DFT results

H-passivated Si(100)-2×1 surface made up of H–Si–Si–H dimers, band of the skeletal bend at Si bonded to B and three Si (mixed with the torsion of BH2 bonded to B; motion of the slab's own bonds; one mode per cell) at the reacting site after the step Si-H* + B2H6 → Si-B2H5* + H2, cell area 1.2 nm²
functional: PBEsol
remark: not checked against measurements; the product may have lower forms; rough, from few k-points
infrared intensity (per cell, summed over both in-plane directions): 20 km/mol